DFT results

Crystal & Symmetry & Case & Theory & Remark & Result & experimental value \\
\hline
Ag$_2$LaCa$_2$Ge$_2$ & - & (11-20)-oriented slab, approximately 11 Å thick, indexed in the ordered unit cell, with Cu on the outermost Ag sites & r2SCAN & - & vacuum work function 3.2 eV & - \\
Ti3VMn4 & P4/mmm & neutral V-on-Mn antisite (8-fold site), 32-atom cell & r2SCAN & doubtful & density of states within about 0.4 eV of the Fermi energy 0.745 states/eV per atom; spin polarisation near the Fermi level -60.05 %; total magnetic moment per cell 10.89 Bohr magnetons; largest local magnetic moment (spin contribution) 1.879 Bohr magnetons & - \\
SrCa3Zn & Cm & (010) surface, 8.2 Å film & HSE06 & doubtful: it includes the strain energy of another functional's geometry & specific surface energy 0.5 J/m^2 & - \\
monoclinic Al$_7$Cu$_2$Hf$_3$ & C2/m, No. 12 & Pd dopant on a Cu site, 1 out of 6 & BEEF-vdW & - & density of states within about 0.4 eV of the Fermi energy 0.336 states/eV per atom & - \\
scheelite NbGdO$_4$ & - & (001) surface plane, film 11.0 angstroms in thickness & HSE06 & - & IP 8.2 eV & - \\
monoclinic IrSbAs & P2$_1$/c, No. 14 & (001) surface plane, film 14.7 angstroms in thickness & HSE06 & - & calculated band gap 0.0 eV & bulk IrSbAs (phase not stated): band gap = 0.4 eV (ceramic, thermal gap, approximate, from data up to 800 K, resistivity vs temperature) \\
monoclinic Sb$_2$As$_2$Te$_3$ & Pm, No. 6 & - & MS0 & - & density of states within about 0.4 eV of the Fermi energy 0.181 states/eV per atom & - \\
tetragonal Au$_2$Pt & I4/mmm, No. 139 & Fe dopant on a Pt site, 1 out of 9 & optB88-vdW & - & spin polarisation near the Fermi level -21.02 %; largest local magnetic moment (spin contribution) 3.187 Bohr magnetons & - \\
tetragonal MoTaN & P4/nmm, No. 129 & Lu dopant on a Ta site, 1 out of 8 & r2SCAN & - & density of states within about 0.4 eV of the Fermi energy 0.246 states/eV per atom & - \\
tetragonal Al$_8$Pd$_6$PtAgSr$_4$ & I-42m, No. 121 & - & PET-OMat-S (machine-learned potential) & - & compression modulus 74 GPa & - \\
monoclinic Al$_2$Ga$_2$InSb$_5$ & Cm, No. 8 & - & HSE06 & - & E$_f$ -0.3 eV per atom & - \\
Ba2MgZn3Si4 & P-4m2 & La substituting for Ba, 1 in 8 & r2SCAN & - & substitutional energy -1.0 eV & - \\
tetragonal AlRu$_5$Ti$_4$ & P4/mmm, No. 123 & (101) surface plane, film 8.9 angstroms in thickness & r2SCAN & - & vacuum work function 3.6 eV & - \\
orthorhombic Ag$_3$AuLa$_3$ & Imm2, No. 44 & (100) surface plane, film 7.4 angstroms in thickness & r2SCAN & - & vacuum work function 3.0 eV & - \\
hexagonal Co$_3$Ru & P-6m2, No. 187 & (11-20) surface plane, film 6.4 angstroms in thickness & HISS & - & calculated band gap 0.0 eV & - \\
trigonal Ca$_2$RaSb$_2$ & P-3m1, No. 164 & (11-20) surface plane, film 10.3 angstroms in thickness & PBEsol & - & IP 3.8 eV & - \\